HSE run on Al₁₅Ge₁₆WO₄₈ (P312) finished: calculated E_gap = 1.67 eV
HSE run on Cu₂HgSiTe₃Se (Cm) finished: calculated E_gap = 0.71 eV